Computed values

1. A-type Y2O3 (P-3m1), uniaxial strain ε = -1% along [11-20]: r2SCAN meta-GGA computed electronic band gap 4.70 eV; vs lab value: unstrained Y2O3 (Ia-3): band gap 5.6 eV (approximate value)